Simulation summary

Formula	System	Method	Remark	Result
wurtzite-type ZnO(0001) after fluorination to 5.6 bridge-bonded F nm⁻² and subsequent adsorption of 0.9 HF nm⁻²	periodic surface cell, 1.08 nm² in area	r2SCAN+rVV10	a rebuilt layer, which a real surface needn't reach; the polar slab has an unscreened field	average net charge from Bader analysis per added F atom coordinated by 4 Zn and located over 0.6 Å lower than at least one of them -0.80 e; average F-Zn bond length for added F bonded to 4 Zn (at least one of them more than 0.6 Å above the F) 2.204 Å
(0001)-oriented β-Si₃N₄ with surface concentrations of 6.0 × 10¹⁴ NH₂/cm² and 6.0 × 10¹⁴ NH/cm²	C atom (in C8H8O2Ru; bonded to H, 2 C and Ru; C-C 1.42 to 1.43 Å, C-Ru 2.16 Å; one of 2 alike) of the adsorbed product of the step Ru(chd)(CO)3 → Ru(chd)(CO)2* + CO (chd = 1,3-cyclohexadiene), surface concentration Γ = 0.67 nm⁻²	r2SCAN ΔSCF on r2SCAN+rVV10 geometries	its lab check passed, but had no case like this; the product may have lower forms	C 1s XPS peak position on a binding-energy scale zeroed at the adsorbate-free surface's vacuum level and calibrated with one measured line 288.93 eV